Simulation summary

compound  symmetry  case  functional  B_0 [GPa]  measured
CsKCa2As2  Pmmm  -  PET-MAD-S 1.6 (machine-learned potential)  25  -
ordered In1.5Al0.5PBi  R3m  -  SevenNet-l3i5 (machine-learned potential)  40  -
ordered InTe0.25Se0.25S0.5  P3m1  -  PBE+D3(BJ)  28  -
rock-salt mercury sulfide  -  lattice fixed to that of CdS  DFT (PBEsol)  102  unstrained HgS (phase not stated): bulk modulus 68.6 GPa
ordered Si0.125Ge0.875  P-43m  -  GFN1-xTB (tight binding)  70  -
MnPdPt3Ni3  P4mm  -  SevenNet-l3i5 (machine-learned potential)  137  -
ordered Sn0.3Si0.7  R3m  -  PET-OMat-S (machine-learned potential)  63  -
ordered HgS0.25Se0.75  P3m1  -  Stillinger-Weber (force field)  55  -
In2PAs  P-4m2  -  DFT (PBEsol)  60  -
CuAuSn8  C222  -  SevenNet-0 (machine-learned potential)  48  -
ordered AlP0.4As0.6  R3m  -  SevenNet-l3i5+D3(BJ) (machine-learned potential)  85  -
ordered Cd0.25Hg0.75Se0.5Te0.5  Pm  -  Stillinger-Weber (force field)  47  -
RhCoAl2  P4/mmm  -  DFT (PBE)  186  -
WRe3  P4/mmm  -  PET-OMat-S (machine-learned potential)  330  -
CuNbO3  R-3c  -  MACE-MPA-0 (machine-learned potential)  193  -
PdIn2Si2  P-3m1  -  PET-OMAD-S (machine-learned potential)  68  -